TM predicts that iridium replacing platinum (Ir<sub>Pt</sub>) in L10 CoPt [P4/mmm, No. 123] (with 6.25% iridium) has an average DOS within approximately ±0.4 eV of the Fermi level of 1.019 states/eV per atom, an electron spin polarization in an energy window around E<sub>F</sub> of -49.45 %, a total magnetic moment per cell of 36.5 μB and a maximum local spin moment of 1.944 μB.
HISS gives Pt3Ni [P-6m2] an average DOS within approximately ±0.4 eV of the Fermi level of 0.460 states/eV per atom, an electron spin polarization in an energy window around E<sub>F</sub> of -1.86 % and a maximum local spin moment of 1.427 μB.
PBEsol gives scandium replacing platinum (Sc<sub>Pt</sub>) in isoferroplatinum (FePt<sub>3</sub>) (with 16.7% scandium) (remark: not the ground state) an average DOS within approximately ±0.4 eV of the Fermi level of 0.903 states/eV per atom, an electron spin polarization in an energy window around E<sub>F</sub> of -48.25 %, a total magnetic moment per cell of 6.721 μB and a maximum local spin moment of 2.919 μB.
HSE06 predicts that a neutral gold-on-magnesium antisite defect (Au<sub>Mg</sub>) in MgAu<sub>3</sub>Cu [C2/c, No. 15] (30-atom host supercell) has an average DOS within approximately ±0.4 eV of the Fermi level of 0.242 states/eV per atom.
vdW-DF gives Ba<sub>3</sub>In<sub>3</sub>Ga<sub>2</sub> [P6<sub>3</sub>/mmc, No. 194] an average DOS within approximately ±0.4 eV of the Fermi level of 0.533 states/eV per atom.
r²SCAN+rVV10 gives germanium replacing nickel (Ge<sub>Ni</sub>) (site 1 of 3) in MgNi<sub>2</sub>O<sub>4</sub> [C2/m, No. 12] (1 of 8 replaced) (remark: doubtful: the average over energy may be far from the value at the Fermi level itself, and can even change the other way) an average DOS within approximately ±0.4 eV of the Fermi level of 0.168 states/eV per atom.
LDA predicts that Nb<sub>3</sub>Cr [Fm-3m, No. 225] has an average DOS within approximately ±0.4 eV of the Fermi level of 1.326 states/eV per atom.
MGGAC predicts that BaPtN [P42/mmc] has an average DOS within approximately ±0.4 eV of the Fermi level of 0.304 states/eV per atom.
LDA gives MoAl<sub>5</sub> [P6<sub>3</sub>22, No. 182] an average DOS within approximately ±0.4 eV of the Fermi level of 0.198 states/eV per atom.
PBEsol gives V4GeSiN2 [P-6m2] an average DOS within approximately ±0.4 eV of the Fermi level of 0.762 states/eV per atom.
r2SCAN predicts that a neutral missing oxygen atom (v<sub>O</sub>) in La<sub>3</sub>ZnO [Imma, No. 74] (30-atom host supercell) has an average DOS within approximately ±0.4 eV of the Fermi level of 0.771 states/eV per atom.
rev-vdW-DF2 gives a neutral Pt vacancy (site 2 of 2) in HfPt3Se8 [P-3m1] (36-atom cell) an average DOS within approximately ±0.4 eV of the Fermi level of 0.352 states/eV per atom.
r²SCAN+D3(BJ) predicts that Bi<sub>4</sub>S<sub>3</sub> [C2/m, No. 12] has an average DOS within approximately ±0.4 eV of the Fermi level of 0.180 states/eV per atom.
r2SCAN gives Ba substituting for Sc in rock-salt ScS [Fm-3m] (1 in 16) an average DOS within approximately ±0.4 eV of the Fermi level of 0.515 states/eV per atom.
r2SCAN gives chlorine replacing nitrogen (Cl<sub>N</sub>) (site 1 of 5) in TaW<sub>3</sub>MoN<sub>5</sub> [P3m1, No. 156] (1 of 20 replaced) an average DOS within approximately ±0.4 eV of the Fermi level of 0.427 states/eV per atom.
r²SCAN+D3(BJ)-ATM gives WRh<sub>2</sub>Al [P4/mmm, No. 123] an average DOS within approximately ±0.4 eV of the Fermi level of 0.345 states/eV per atom.